Computed values

## Ga2MgNi3 [#191]
DFT (r2SCAN) results
interband ε2 (3 eV): 8.5
interband ε2 (5 eV): 7.5

## MoV5 [#12]
DFT (r2SCAN) results
states at the Fermi level per eV per atom of its element (V 3d): 1.07
states at the Fermi level per eV per atom of its element (Mo 4d): 0.44

## KO8P2U [#148]
r2SCAN+U results
electron mass (in the ab plane): 7.0 m_e

## Ag2Zn [#15]
DFT (r2SCAN) results
volume: 16 Å³ per atom

## Sr2SiSe4 [Pnma]
r2SCAN+rVV10 results
distance to the next valence band: 0.00 eV

## AuPt3Sn4Y2 [#115]
DFT (r2SCAN) results
volume: 22 Å³ per atom

## Sc3Hf4 [P63/m]
DFT (r2SCAN) results
interband ε2 (3 eV): 15
interband ε2 (5 eV): 6.1

## Y4RuAu [C2/c]
DFT (r2SCAN) results
shear modulus: 24.5 GPa
Young's modulus: 64.8 GPa
Poisson ratio: 0.32
density: 6.92 g/cm³
hydrostatic bulk modulus: 59.3 GPa
universal anisotropy index: 0.27

## ScNiAlN [P4/nmm]
DFT (r2SCAN) results
nearest neighbours (Al–N): 1.89 Å
nearest neighbours (Sc–N): 2.11 Å
nearest neighbours (Ni–Al): 2.34 Å

## Sr13Al6Si8O [C2/m]
DFT (r2SCAN) results
states at the Fermi level per eV per atom of its element (Sr 4d): 0.22
states at the Fermi level per eV per atom of its element (Al 3p): 0.29
states at the Fermi level per eV per atom of its element (Si 3p): 0.19
states at the Fermi level per eV per atom of its element (O 2p): 0.019

## As2LaNi [#129]
DFT (r2SCAN) results
states at the Fermi level: 0.83 per eV per atom

## In2Rh3Sn [#164]
DFT (r2SCAN) results
mean Bader basin volume (Rh): 17.9 Å³
mean Bader basin volume (In): 14.9 Å³
mean Bader basin volume (Sn): 16.1 Å³